{"formula": "CCCC* → CCC* + C* on Ru(10-15)", "xc": "harmonic transition-state theory on rev-vdW-DF2", "remark": "this method missed its lab check on barriers", "log10(k_1/s⁻¹), forward step, T = 200 °C": 2.2, "log10(k_1/s⁻¹), forward step, T = 300 °C": 4.2, "log10(k_1/s⁻¹), forward step, T = 400 °C": 5.6, "log10 of the site-normalized backward rate constant in s⁻¹ at unit coverages, 300 °C": 3.2}